Crystal, Symmetry, Case, Theory, Remark, Result, measured
B2 IrAl, -, -, r2SCAN, -, electronic density of states near the Fermi level (within about 0.2 eV) 0.256 states/eV per atom, -
BaAl2Ga2O7, P63/m, at 4.5 GPa, PBEsol, -, reciprocal of the direction-averaged inverse hole effective mass 2.158 m_e; G_VRH 77.17 GPa; modulus of elasticity (Hill average) 201.3 GPa; C11 270.5 GPa; C12 137.2 GPa, -
MnCo3Pt2Ni2, P-4m2, -, MS-B86bl, -, magnetic moment 1.4 Bohr magnetons per atom, -
Lu2PBi, P4/nmm, -, HSE06, -, mean atomic volume 29 Å^3/atom, -
CdAl2SiO6, R3, -, TPSS, doubtful: it includes the strain energy of another functional's geometry, formation energy -2.5 eV per atom, -
C28H20F4N6, P21/m, -, r2SCAN+D3(BJ), doubtful: the cell isn't fully relaxed, lowest zone-center optical phonon frequency (negative if imaginary) 23.86 cm^-1, -
K6OSe2, P-3m1, +3% [1-100]/[0001] shear strain, r2SCAN, -, strong-absorption onset (α = 10 μm⁻¹) 3.240 eV; spectral reflectance at 589 nm 12.38 %; 589 nm refractive index 2.085; optical extinction coefficient at a wavelength of 589 nm 0.011; 193 nm refractive index 1.365; optical extinction coefficient at a wavelength of 193 nm 1.524, -
WNi4Al3, I4/mmm, -2% uniaxial deformation along [001], EAM (force field), -, E_strain 0.909 meV per atom; longitudinal stress in uniaxial tension (+) or compression (−) -1.087 GPa, -
simple hexagonal Si, -, initial space group Cmcm, r2SCAN, -, computed E_gap 0.0 eV, Si (diamond-type): band gap = 1.1 eV (indirect)
TiRu6Al5, Cmmm, -, PET-OMat-S (machine-learned potential), -, bulk modulus K 197 GPa, -
BiSbSe2Te, R-3m, -, rev-vdW-DF2, -, reciprocal of the direction-averaged inverse hole effective mass 0.193 m_e, -
RbAgC2N2, R-3m, -, LAK, doubtful: it includes the strain energy of another functional's geometry, formation energy -0.2 eV per atom, -